Simulation summary

With optB88-vdW, we obtain for NbCoNi (space group Cmcm) a volume of 13.0 A^3/atom.